First-principles data

Q: What does r2SCAN+D3(BJ) give for a neutral S monovacancy (site 4 of 4) in trigonal ZrSSe (P3m1, #156) (36-atom cell) (remark: doubtful: the moment doesn't fit the electron count, so bands are partly filled on this k-mesh)?
A: The total spin magnetic moment of the cell is 1.826 Bohr magnetons and the largest on-site spin moment is 0.306 Bohr magnetons.

Q: What does r2SCAN give for a substitutional W impurity at the Mg site in orthorhombic MgGeN2 (1 in 8)?
A: The total spin magnetic moment of the cell is 2 Bohr magnetons.

Q: What does WC give for Ni substituting for Co in Cr2CoGaO6 (R3) (25% Ni)?
A: The total spin magnetic moment of the cell is 25 Bohr magnetons and the largest on-site spin moment is 2.722 Bohr magnetons.

Q: What does r2SCAN+rVV10 give for Rb substituting for Ba (site 2 of 3) in Ba5Hf4S13 (I4/mmm) (1 in 10) (remark: doubtful: the moment doesn't fit the electron count, so bands are partly filled on this k-mesh)?
A: The total spin magnetic moment of the cell is 0.555 Bohr magnetons and the largest on-site spin moment is 0.057 Bohr magnetons.

Task: estimate the r2SCAN result for a substitutional As impurity at the Se site in orthorhombic BaAl2S2Se2 (Cccm, #66) (6.25% As).
Answer: total spin magnetic moment of the cell 1 Bohr magnetons and largest on-site spin moment 0.415 Bohr magnetons

Task: estimate the r2SCAN result for a substitutional vanadium impurity at the Ta site (13-fold site) in a sheet of Ta2S (25% V) (remark: doubtful: the moment doesn't fit the electron count, so bands are partly filled on this k-mesh).
Answer: total spin magnetic moment of the cell 1.245 Bohr magnetons and largest on-site spin moment 1.278 Bohr magnetons

Task: estimate the r2SCAN+rVV10 result for a substitutional Fe impurity at the Ti site in beta-Al2TiO5 (1 in 6).
Answer: total spin magnetic moment of the cell 4 Bohr magnetons and largest on-site spin moment 3.168 Bohr magnetons

Task: estimate the PBEsol0 result for As substituting for S (next to 2 Hg and 2 Zn) in Cd2Hg2ZnS5 (I-4m2) (20% As) (remark: doubtful).
Answer: total spin magnetic moment of the cell 0.333 Bohr magnetons and largest on-site spin moment 0.182 Bohr magnetons

Task: estimate the PBEsol result for the neutral Cl self-interstitial in rhombohedral K3YCl6 (R-3, #148) (30-atom cell).
Answer: total spin magnetic moment of the cell 1 Bohr magnetons and largest on-site spin moment 0.384 Bohr magnetons

Task: estimate the HLE17 result for a neutral Y-on-Zn antisite in YInZnS3 (Cmcm) (36-atom cell).
Answer: total spin magnetic moment of the cell 1 Bohr magnetons and largest on-site spin moment 0.175 Bohr magnetons

Task: estimate the r2SCAN result for a neutral Zn monovacancy (site 4 of 4) in monoclinic Mg2Zn4S3Se3 (Cm, #8) (24-atom cell) (remark: doubtful: the moment doesn't fit the electron count, so bands are partly filled on this k-mesh).
Answer: total spin magnetic moment of the cell 1.229 Bohr magnetons and largest on-site spin moment 0.212 Bohr magnetons

Q: What does PBEsol+SOC give for a substitutional Cr impurity at the Si site in cubic Bi4Si3O12 (I-43d, #220) (1 in 6)?
A: The total spin magnetic moment of the cell is 1.984 Bohr magnetons, the largest on-site spin moment is 1.707 Bohr magnetons and the maximum magnitude of the site-projected orbital moment is 0.068 Bohr magnetons.

Task: estimate the rVV10 result for a neutral Sn vacancy (site 2 of 2) in HfZrSn2S8 (P2/m) (24-atom cell) (remark: doubtful).
Answer: total spin magnetic moment of the cell 0.227 Bohr magnetons and largest on-site spin moment 0.040 Bohr magnetons

Task: estimate the GAM result for Li substituting for Mg in MgZn3Si2O8 (Imm2) (1 in 4).
Answer: total spin magnetic moment of the cell 0.985 Bohr magnetons and largest on-site spin moment 0.078 Bohr magnetons

Q: What does HSE12s give for a substitutional C impurity at the O site (5-fold site) in trigonal KBa3Ru2O9 (P-3m1, #164) (1 in 18) (remark: not the ground state)?
A: The total spin magnetic moment of the cell is 8 Bohr magnetons and the largest on-site spin moment is 1.696 Bohr magnetons.

Task: estimate the TASK result for a substitutional Sn impurity at the P site in tetragonal AgZnPO4 (I-4, #82) (1 in 5).
Answer: total spin magnetic moment of the cell 0.999 Bohr magnetons and largest on-site spin moment 0.136 Bohr magnetons